Simulation summary

With HSE06, we obtain for Na at the Nb position in Co2Nb (space group Fd-3m, cubic) (1 out of 8) a density of states within about 0.4 eV of the Fermi level of 0.489 states/eV per atom, a spin polarisation near the Fermi level of 7.99 % and a largest spin moment on one atom of 2.144 μB.
Calculations on a neutral vacancy on the As sublattice in As3Ir6SiSr (space group P-6m2, hexagonal) (supercell size: 33 atoms) with HSE06 yield a density of states within about 0.4 eV of the Fermi level of 0.304 states/eV per atom.
Calculations on CNNbZr (space group P3m1, trigonal) with r2SCAN+rVV10 yield a density of states within about 0.4 eV of the Fermi level of 0.260 states/eV per atom.
With HSE06, we obtain for neutral Ti on the Ta site in Mo4NbTa2Ti (space group R-3m, rhombohedral) (supercell size: 32 atoms) a density of states within about 0.4 eV of the Fermi level of 0.890 states/eV per atom.